HSE06 run on AgMnCdAlO4 in I-4 finished: formation energy from the elements = -1.7 eV/atom
MACE-MPA-0 (machine-learned potential) run on Ge3Si2C3 in Fmm2 finished: formation energy from the elements = 0.3 eV/atom
HSE06 run on TaIr2Ga in I4/mmm finished: formation energy from the elements = -0.8 eV/atom
r2SCAN run on Sc4In2AlN7 in R3m finished: formation energy from the elements = -1.4 eV/atom
PET-OMat-S (machine-learned potential) run on Mn3Co4Ge2 in P-3m1 finished: formation energy from the elements = -0.2 eV/atom
AM05 run on Ag3NbSe4 in P-43m finished: formation energy from the elements = -0.4 eV/atom
vdW-DF3-opt2 run on Mg4Te3S in P-43m finished: formation energy from the elements = -1.0 eV/atom
PET-MAD-S 1.6+D3(BJ) (machine-learned potential) run on LiZrPdAl in F-43m finished: formation energy from the elements = -0.6 eV/atom